Computed values

rhombohedral ScInS2 (R-3m, No. 166); HSE03; electron effective mass m* 0.69 m_e
full-Heusler Co2FeAl, -3% equibiaxial strain in (001), other strain components zero; EAM (force field); frequency of the lowest Γ-point optical mode (negative values denote imaginary frequencies) 220.0 cm-1
Sc3In3Ga2N8 (P2/m), +2.4% biaxial strain in the (010) plane; DFT-r2SCAN; frequency of the lowest Γ-point optical mode (negative values denote imaginary frequencies) -94.20 cm-1; orientationally averaged electronic relative permittivity εr,∞ 8.771; long-wavelength refractive index n∞ averaged over polarisation directions 2.962
rhombohedral Lu2OSeF2 (R-3m, No. 166), biaxially strained by -2% in the (11-20) plane; DFT-r2SCAN; volume per atom 14.4 Å^3/atom
tetragonal CaAuAg3 (I4mm, No. 107); DFT-HSE06; density of electronic states g(E) within roughly 0.2 eV on either side of the Fermi level 0.357 states/eV per atom
rhombohedral InGaAl3N5 (R3m, No. 160), biaxially strained by +1.5% in the (0001) plane; vdW-DF3-opt2; computed minimum direct band gap 1.305 eV
rhombohedral BaCa2SeO6 (R-3, No. 148); MACE-MPA-0+D3(BJ) (machine-learned potential); C44 35.64 GPa; highest Gamma-point phonon wavenumber of the calculated cell 642.8 cm-1; mixing energy relative to Ba3SeO6 and Ca3SeO6 in the R-3 structure 74.69 meV atom⁻¹; Hill-averaged Poisson ratio 0.307; polycrystalline longitudinal sound velocity 5.769 km s⁻¹; vt (polycrystal) 3.042 km s⁻¹
MgGa2SnN4 (Pmm2); DFT (LDA); VRH shear modulus G 79.06 GPa; E_VRH 203.8 GPa; Hill-averaged Poisson ratio 0.289; polycrystalline longitudinal sound velocity 6.830 km s⁻¹; vt (polycrystal) 3.720 km s⁻¹
monoclinic ZrSn2Se6 (C2/m, No. 12); r2SCAN+rVV10 (remark: without LO-TO splitting); top zone-centre optical mode 252 cm-1
tetragonal SrAg2Si2 (I4/mmm, No. 139), at the lattice parameters of SrAg2Zn2; MS-PBEl; density of electronic states g(E) within roughly 0.2 eV on either side of the Fermi level 0.337 states/eV per atom
monoclinic ordered Al0.25Ga0.75S (C2, No. 5); DFT-PBEsol; volume per atom 20.6 Å^3/atom
cubic NiIn2 (Fm-3m, No. 225), biaxially strained by -1% in the (001) plane; DFT-r2SCAN; density of electronic states g(E) within roughly 0.2 eV on either side of the Fermi level 0.423 states/eV per atom; mean magnitude of the group velocity on the Fermi surface 10.14 10⁵ m/s; E(ε) − E(0) 2.107 meV atom⁻¹; average in-plane stress (tensile positive) -1.720 GPa
tetragonal Sr2Ir2AlSi (P4mm, No. 99), -4.5% equibiaxial strain in (001), other strain components zero; HSE12; computed VBM–CBM gap 0.00 eV
monoclinic In2Ge2ScGaTe6 (C2, No. 5); revTPSS (remark: doubtful: it includes the strain energy of another functional's geometry); enthalpy of formation -0.37 eV atom⁻¹
trigonal TlGa2Al3As6 (P3m1, No. 156); r2SCAN+SOC; enthalpy of formation -0.42 eV atom⁻¹
trigonal Rb3ClBr2 (P-3m1, No. 164); DFT-PBEsol; bulk modulus 15 GPa
tetragonal ScYN2 (P4/nmm, No. 129); B1WC; computed VBM–CBM gap 1.04 eV
orthorhombic VMoS4 (Amm2, No. 38), at the lattice parameters of WMoS4; TASK; density of electronic states g(E) within roughly 0.2 eV on either side of the Fermi level 0.417 states/eV per atom
cubic InLiSn (F-43m, No. 216); DFT-PBEsol; density of electronic states g(E) within roughly 0.2 eV on either side of the Fermi level 0.422 states/eV per atom; mean magnitude of the group velocity on the Fermi surface 11.31 10⁵ m/s; polarization-averaged intraband plasma energy 8.037 eV; ρ0λ averaged over transport directions 9.054 10⁻¹⁶ Ω m²
tetragonal NbWMo2Si8 (P4/mmm, No. 123); DFT-HSE06; C33 523.3 GPa; C44 219.1 GPa; Hill-averaged Poisson ratio 0.166; polycrystalline longitudinal sound velocity 8.179 km s⁻¹; vt (polycrystal) 5.175 km s⁻¹; elastic-constant Debye temperature TD 710.7 K
cubic NbN (Pm-3m, No. 221), at the lattice parameters of NbO; optB88-vdW (remark: without LO-TO splitting); top zone-centre optical mode 515 cm-1
Hf2SnS6 (C2/m); r2SCAN+rVV10; enthalpy of formation -1.42 eV atom⁻¹
Y4NO3 (Pm-3m); DFT-PBEsol (remark: without LO-TO splitting); top zone-centre optical mode 424 cm-1
tetragonal CaAg2In (P4/mmm, No. 123); DFT-PBEsol; resistivity–mean free path product in the basal plane 11.32 10⁻¹⁶ Ω m²; ρλ along the c-axis 7.979 10⁻¹⁶ Ω m²; Hill-averaged Poisson ratio 0.338; polycrystalline longitudinal sound velocity 3.516 km s⁻¹; vt (polycrystal) 1.741 km s⁻¹; elastic-constant Debye temperature TD 209.4 K